Q: What does harmonic transition-state theory on optB88-vdW//rev-vdW-DF2 give for the reaction Rh(MeCp)(chd)* → Rh(cyclo[C(CH2)CHCHCHCH])(chd)* + H* on Rh(100) (chd: 1,3-cyclohexadiene) (remark: the same calculation in rev-vdW-DF2 missed its lab check on barriers; an adsorbate's ring lies on the surface, and has nearly left its metal)?
A: The log10 of the reverse reaction rate per site in s⁻¹ at unit coverages and 300 °C is -16.8.

Q: What does RPBE//rev-vdW-DF2 give for TiF4/Al-terminated Al3Ti(110) with an H precoverage of 17.1 nm⁻² (A = 1.4 nm²) (remark: the same calculation in rev-vdW-DF2 missed its lab check on clean surfaces; the search may have missed a lower arrangement of the layer; it binds differently on the clean surface)?
A: The change in adsorption energy relative to the clean surface (positive = weaker binding) is 0.85 eV.

Q: What does transition-state theory on HSE06-D3(BJ)//r²SCAN+rVV10 with a ωB97M-V cluster correction give for the etch step (*Ge)(*GeH)2GeBr + HBr(g) → (*GeH)2GeBr2 + *GeH (HBr breaking the Ge-Ge back bond) on (110)-oriented germanium in which every top surface atom carries one H atom (in-plane cell area of 1.36 nm²) (remark: r2SCAN+rVV10 missed its lab check on barriers)?
A: The log₁₀[r(1 Torr, 25 °C)/s⁻¹] for reaction from the gas phase (r per free site) is -30.0, the log₁₀[r(1 Torr, 250 °C)/s⁻¹] for reaction from the gas phase (r per free site) is -15.5, the log₁₀[r(1 Torr, 600 °C)/s⁻¹] for reaction from the gas phase (r per free site) is -7.7, the decadic logarithm of the barrier-crossing rate constant in s⁻¹ from the adsorbed state at 25 °C is -23.6 and the decadic logarithm of the barrier-crossing rate constant in s⁻¹ from the adsorbed state at 250 °C is -7.9.

Task: estimate the HSE06 on r²SCAN+rVV10 geometries result for SrHfO3 perovskite with 2 In on Hf sites and 1 oxygen vacancy per 8 f.u. (cell relaxed to zero stress, most favorable configuration found, in space group Pm) (remark: not checked against measurements).
Answer: calculated band gap 3.74 eV

Task: estimate the r²SCAN+rVV10 result for a bilayer of α-In2Se3-type In2Te3 (fourfold side down) with its upper layer shifted 5/6 of the cell's long diagonal from AbBcA AcCbA stacking (sites lettered from the bottom, anions in capitals, AbBcA BaAcB is at 1/3) (remark: not checked against measurements; rough, as the gap is nearly or fully closed; a layer's own planes slip at some shifts, so it may keep its form only by symmetry).
Answer: relative energy with respect to AbBcA BaAcB stacking 61.80 meV per unit cell, interlayer distance between facing atomic planes 3.639 Å and electrostatic potential step Δφ across the slab (vacuum above minus below) -1825.3 mV

Q: What does HSE06+D3(BJ)//r²SCAN+rVV10 give for a single W adatom on Si(100)-(2×1), with one OH and one H on each dimer, and every OH on the same side of the row (including any reaction with the surface) (remark: the same calculation in r2SCAN+rVV10 missed its lab check; may include a change of the surface itself; an atom lies within the surface; it reacts with the surface, and a lower structure may well be missing)?
A: The binding energy relative to the free atom (positive = bound) is 5.07 eV.

Q: What does r²SCAN+rVV10 give for a wurtzite-type Al0.67Sc0.33N(0001) capacitor with Ti-terminated TiN(111) electrodes at zero bias (8 cation planes thick, ordered alloy with zigzag chains of the rarer cation, rock-salt TiN strained to fit the film, single domain, with Al in place of the metal of the electrode's first plane at its top interface, polarized away from the top interface) (remark: not checked against measurements; the electrode is strained by up to 5.6%; an interface reacted)?
A: The bulk-normalized out-of-plane polarization at the film's midplane is 105 %.

Q: What does LAK on r²SCAN geometries give for an O atom (bonded to 4 In at 2.17 to 2.34 Å) in amorphous In-Ga-Zn-O (In:Ga:Zn = 4:1:1) (quenched sample no. 6, free of defects) (remark: such values missed their lab check; a learned potential made the glass)?
A: The ¹⁷O QCC (C_Q) is -2.52 MHz.

Task: estimate the DFT-r2SCAN result for a Ga atom (neighbours O at 1.81, 1.84 and 1.86 Å; nearest metal Ga at 2.84 Å; 1.74 Å from the defect) with the most spin in its sphere at an O vacancy with one H 2.3 Å away (charge 0; as H on metal; the missing O was bonded to 3 Ga; the metals nearest to the vacant site are Ga at 1.6 Å, Ga at 1.7 Å, Ga at 1.9 Å, Zn at 3.2 Å and Ga at 3.3 Å) in a-Ga-Zn-O (cation ratio Ga:Zn = 5:1) (remark: a learned potential made the glass; this form is never the stable one in HSE06).
Answer: atomic s spin population ρs in the PAW sphere 0.084 electrons, p-projected spin density integrated over the atomic PAW sphere 0.094 electrons and d-orbital spin population in the atom's PAW sphere 0.010 electrons

Q: What does DFT-r2SCAN give for He migration by the interstitial mechanism in TiC in Fm-3m (at rest He takes a site of C and pushes that atom out, at the highest saddle for diffusion in three dimensions, He next to 2 Ti and 2 C)?
A: The shortest helium-titanium distance is 1.71 Å, the shortest helium-carbon distance is 1.79 Å, the shortest distance from He to any C site of the undistorted host lattice is 1.53 Å and the jump length λ of the helium atom is 2.15 Å.

Q: What does DD-PBE0 on HSE06 geometries give for interstitial F neighboring a substitutional Ti impurity at the Hf site in m-hafnium dioxide (charge -2, spin 1/2, about C1 symmetry, nucleus: Hf with 7 O at 2.01 to 2.32 Å, 3.72 Å from the atom with the most spin)?
A: The local spin population from Voronoi analysis is 0.004 electrons.

Task: estimate the r²SCAN+rVV10 result for the etch step *AsH2 + *AsH → *As + AsH3(g) (AsH3 forming from AsH2 and a neighbouring AsH; once the site has reacted with 3 HF) on bare (110) surface of GaAs (in-plane cell area of 1.35 nm²) (remark: not checked against measurements; a higher saddle may lie on the way; the initial surface may have a lower form; the reference surface relaxed to a lower form; the saddle covers only a later part of the step).
Answer: ΔE‡ 1.66 eV

Q: What does PBEsol on rescaled r²SCAN geometries give for S trapped at a vacancy in Pt in Fm-3m (vacancies in equilibrium, under 1 bar of S2, if no compound forms) (remark: not checked against measurements; run without spin, though r2SCAN would give the crystal moments)?
A: The log₁₀ solubility of S (S/host atomic ratio) at 100 °C is -7.8, the log₁₀ solubility of S (S/host atomic ratio) at 400 °C is -6.0 and the log₁₀ solubility of S (S/host atomic ratio) at 800 °C is -5.1.

Q: What does r²SCAN-D4/SMD//B3LYP-D4 give for hydrolytic cleavage of the silicon–oxygen bond of the SiO2 model compound Si(OSiH3)(OH)2-OSiH3 by H2O in an aqueous medium (4 additional explicit water molecules, pure water, associative mechanism) (remark: this method missed its lab check)?
A: The free energy of activation ΔG_act (25 °C, max. rise from reactants or any prior minimum) is 67.4 kJ mol⁻¹ and the log₁₀(k_TST/s⁻¹) per bond (pure H₂O, 25 °C) is 1.0.

Q: What does DFT-HSE06 give for interstitial H near the a-Al2O3/a-Si3N4 interface (host a-Si3N4, depth from interface 2: 1.1 Å, bonded neighbors: 1 O at q = +1, 1 Al and 1 Si at q = -1) (remark: one site in one model; a metastable level; its depth differs with its charge; this method missed its lab check; includes rebonding)?
A: The ΔQ between the relaxed geometries of charge states +1 and 0 is 7.7 amu^½ Å.

Task: estimate the RPBE//rev-vdW-DF2 result for the reaction Zr(C2H4)Cp2Cl* → ZrCp2Cl* + C2H4* on Al-terminated D023-ZrAl3(110) (remark: this method puts whole depositions too far uphill).
Answer: ΔE of reaction with adsorbates at infinite separation -0.45 eV